Computed values

trigonal TiSn4S8Se2 [P3m1]
functional: PET-MAD-S 1.6+D3(BJ) (machine-learned potential)
bulk elastic modulus: 38 GPa

tetragonal Co2Cu [I4/mcm]
functional: EAM (force field)
remark: without LO-TO splitting
top zone-centre optical mode: 392 cm^-1

epsilon-InSe, (0001) biaxial strain, ε∥ = -2.4%, ε⊥ = 0
functional: RPBE+D3
strain-induced change in total energy: 9.676 meV atom⁻¹
avg. in-plane stress (+ = tension): -2.191 GPa

trigonal CrSbCl [P3m1]
functional: DFT-LDA
remark: not the ground state
formation enthalpy: -0.3 eV per atom